elementary step MoO(OH)Cl2* → MoO2Cl2* + H* on Si-terminated MoSi2(10-11) (hexagonal phase)
functional: rev-vdW-DF2
O-H distance in the transition state (breaking bond): 1.35 Å
magnitude of the transition state's imaginary frequency (rigid slab): 1385 cm-1
net Bader charge on the adsorbate in the transition state: -2.31 e
zero-point correction to the forward barrier: -0.18 eV

COOH* decomposition to CO2* + H* over Mo/N-terminated β-Mo2N(001)
functional: rev-vdW-DF2
O-H distance in the transition state (breaking bond): 1.31 Å
magnitude of the transition state's imaginary frequency (rigid slab): 1412 cm-1
net Bader charge on the adsorbate in the transition state: -0.91 e
zero-point correction to the forward barrier: -0.13 eV

elementary step HCOOH* + O* ⟶ HCOO* + OH* on O-precovered Mo(110) at 10.7 O per nm², surface cell area 1.12 nm²
functional: rev-vdW-DF2
remark: the layer has a lower arrangement that the search missed
O-H distance in the transition state (breaking bond): 1.30 Å
H-O distance in the transition state (forming bond): 1.16 Å
magnitude of the transition state's imaginary frequency (rigid slab): 507 cm-1
net Bader charge on the adsorbate in the transition state: -1.15 e
zero-point correction to the forward barrier: -0.11 eV

elementary step CH3C(C)OH* + * → CH3C(C)O* + H* on Ir(111)
functional: rev-vdW-DF2
O-H distance in the transition state (breaking bond): 1.36 Å
magnitude of the transition state's imaginary frequency (rigid slab): 1053 cm-1
net Bader charge on the adsorbate in the transition state: -0.12 e
zero-point correction to the forward barrier: -0.17 eV

decomposition of chemisorbed or physisorbed CH2OH to surface-bound HCHO and H on Co/Si-terminated CoSi2(110)
functional: rev-vdW-DF2
O-H distance in the transition state (breaking bond): 1.29 Å
magnitude of the transition state's imaginary frequency (rigid slab): 1320 cm-1
net Bader charge on the adsorbate in the transition state: -1.07 e
zero-point correction to the forward barrier: -0.19 eV

elementary step CH2OH* → HCHO* + H* on the Al-terminated (110) surface of γ-TiAl
functional: rev-vdW-DF2
O-H distance in the transition state (breaking bond): 1.32 Å
magnitude of the transition state's imaginary frequency (rigid slab): 1317 cm-1
net Bader charge on the adsorbate in the transition state: -1.54 e
zero-point correction to the forward barrier: -0.20 eV

reaction H2O* + I* → HI* + OH* on the Co(0001) surface
functional: rev-vdW-DF2
O-H distance in the transition state (breaking bond): 2.11 Å
H-I distance in the transition state (forming bond): 1.69 Å
magnitude of the transition state's imaginary frequency (rigid slab): 178 cm-1
net Bader charge on the adsorbate in the transition state: -0.48 e
zero-point correction to the forward barrier: -0.16 eV

reaction Hdmap* → dmap* + H* on Al-terminated θ-CuAl2(001), Hdmap: 1-dimethylamino-2-propanol, dmap: 1-dimethylamino-2-propoxide
functional: rev-vdW-DF2
O-H distance in the transition state (breaking bond): 1.31 Å
magnitude of the transition state's imaginary frequency (rigid slab): 1258 cm-1
net Bader charge on the adsorbate in the transition state: -1.04 e
zero-point correction to the forward barrier: -0.18 eV

OH* → H* + O* on Si-terminated Mo5Si3(110)
functional: rev-vdW-DF2
O-H distance in the transition state (breaking bond): 1.36 Å
magnitude of the transition state's imaginary frequency (rigid slab): 1313 cm-1
net Bader charge on the adsorbate in the transition state: -1.03 e
zero-point correction to the forward barrier: -0.17 eV

MeC(NMe)2* + H2O2* → MeC(NMe)(NHMe)* + OOH* on Rh(111), HMe-amd: N,N'-dimethylacetamidine, Me-amd: N,N'-dimethylacetamidinate
functional: rev-vdW-DF2
remark: further bonds break past the saddle
O-H distance in the transition state (breaking bond): 1.21 Å
N-H distance in the transition state (forming bond): 1.30 Å
magnitude of the transition state's imaginary frequency (rigid slab): 803 cm-1
net Bader charge on the adsorbate in the transition state: -0.31 e
zero-point correction to the forward barrier: -0.09 eV

the reaction CH2C(CH)OH* → CH2C(CH)O* + H* on Cu(111)
functional: rev-vdW-DF2
O-H distance in the transition state (breaking bond): 1.50 Å
magnitude of the transition state's imaginary frequency (rigid slab): 1084 cm-1
net Bader charge on the adsorbate in the transition state: -0.81 e
zero-point correction to the forward barrier: -0.22 eV

H–O bond scission of OH* to H* + O* over Ru(10-11)
functional: rev-vdW-DF2
O-H distance in the transition state (breaking bond): 1.35 Å
magnitude of the transition state's imaginary frequency (rigid slab): 1349 cm-1
net Bader charge on the adsorbate in the transition state: -0.70 e
zero-point correction to the forward barrier: -0.18 eV

acac* + CH3OH* → Hacac* + CH3O* on Pt(111), Hacac: acetylacetone (enol), acac: acetylacetonate
functional: rev-vdW-DF2
O-H distance in the transition state (breaking bond): 1.22 Å
O-H distance in the transition state (forming bond): 1.22 Å
magnitude of the transition state's imaginary frequency (rigid slab): 756 cm-1
net Bader charge on the adsorbate in the transition state: -0.27 e
zero-point correction to the forward barrier: -0.12 eV

the reaction OH* → H* + O* on Si-terminated Mo3Si(110)
functional: rev-vdW-DF2
O-H distance in the transition state (breaking bond): 1.38 Å
magnitude of the transition state's imaginary frequency (rigid slab): 1440 cm-1
net Bader charge on the adsorbate in the transition state: -1.22 e
zero-point correction to the forward barrier: -0.18 eV

decomposition of surface-bound Ru(OH) to RuO* and H* on Ru/Si-terminated CsCl-type RuSi (110)
functional: rev-vdW-DF2
O-H distance in the transition state (breaking bond): 1.50 Å
magnitude of the transition state's imaginary frequency (rigid slab): 1019 cm-1
net Bader charge on the adsorbate in the transition state: -0.93 e
zero-point correction to the forward barrier: -0.16 eV